Computed values

crystal & space group & method & result \\
\hline
Au4Cd & I4/m & r²SCAN & ρ_calc 16.66 g/cm³; formation energy with respect to competing phases 1 meV per atom; atomization energy per atom 3.08 eV per atom; total DOS at the Fermi energy 0.27 per eV per atom \\
MgGa2SiN4 & I-42m & r²SCAN & ρ_calc 4.70 g/cm³; formation energy with respect to competing phases 29 meV per atom; atomization energy per atom 4.88 eV per atom \\
AgZnInTe3 & Cm & r2SCAN+rVV10 & ρ_calc 5.87 g/cm³; formation energy with respect to competing phases 14 meV per atom; atomization energy per atom 2.86 eV per atom \\
Sc6WO12 & R-3 & r²SCAN & ρ_calc 4.98 g/cm³; formation energy with respect to competing phases -10 meV per atom; atomization energy per atom 7.05 eV per atom \\